Simulation summary

With r2SCAN ΔSCF on r2SCAN+rVV10 geometries, we obtain for a surface Zr atom (bonded to 6 O, and to O of the adsorbate; 1.6 Å below the adsorbate-free surface's top heavy atom) beside intact adsorbed MeCHO on hydroxylated monoclinic ZrO2(-111), with 4.5 bridging OH per nm² (coverage 0.75 per nm²) (remark: its lab check passed, but had no case like this; a bond of the surface opens; less sure for a transition metal in a compound) a Zr 3d5/2 BE shift from the substrate signal of -0.05 eV, a Zr 3d5/2 BE shift from the substrate line (initial-state part only) of -0.15 eV and a final-state contribution to the Zr 3d5/2 core-level shift relative to the substrate peak of 0.10 eV.